{"formula": "Li2AmBr6", "sg": "P-31m", "xc": "r2SCAN+rVV10", "mean Bader charge on lithium atoms [e]": 0.91, "mean Bader charge on americium atoms [e]": 1.94, "mean Bader charge on bromine atoms [e]": -0.63}
{"formula": "NbOIBr", "sg": "C2", "xc": "r2SCAN+rVV10", "CBM effective mass [mₑ]": 0.89}
{"formula": "Mn2CoTe4", "sg": "Fd-3m", "xc": "DFT (r2SCAN)", "N(E_F) with SOC [per eV per atom]": 0.49}
{"formula": "RhNi2Cr", "sg": "Pmm2", "xc": "DFT (r2SCAN)", "zz component of the Cr electric-field-gradient tensor in its principal axis system [×10²¹ V/m²]": 2.33, "η of the EFG at Cr": 0.77, "size of the Cr NMR quadrupolar coupling C_Q [MHz]": 8.45, "highest nuclear quadrupole resonance frequency of chromium [MHz]": 4.63, "zz component of the Rh electric-field-gradient tensor in its principal axis system [×10²¹ V/m²]": 2.33, "η of the EFG at Rh": 0.23}
{"formula": "GaAu2MgLa", "sg": "I-4m2", "xc": "DFT (r2SCAN)", "atomic volume [Å³ per atom]": 21.9}
{"formula": "Ir2RuScB", "sg": "P4/mmm", "xc": "DFT (r2SCAN)", "450 nm reflectance [%]": 54, "550 nm reflectance [%]": 48, "633 nm reflectance [%]": 45, "650 nm reflectance [%]": 44}
{"formula": "Ni3Mn2Ge", "sg": "R-3m", "xc": "DFT (r2SCAN)", "size of the Ni NMR quadrupolar coupling C_Q [MHz]": 14.2, "highest nuclear quadrupole resonance frequency of nickel [MHz]": 7.47, "zz component of the Ge electric-field-gradient tensor in its principal axis system [×10²¹ V/m²]": -11.2, "η of the EFG at Ge": 0.00, "size of the Ge NMR quadrupolar coupling C_Q [MHz]": 53.0, "highest nuclear quadrupole resonance frequency of germanium [MHz]": 8.84}
{"formula": "RuCr2Sr6O12", "sg": "P-1", "case": "99Ru Mössbauer resonance", "xc": "DFT (r2SCAN)", "Ru Mössbauer isomer shift with respect to ruthenium metal [mm/s]": 0.02, "Ru quadrupole interaction eQV_zz [mm/s]": -0.12, "zz component of the Ru electric-field-gradient tensor in its principal axis system [×10²¹ V/m²]": -1.51, "η of the EFG at Ru": 0.39}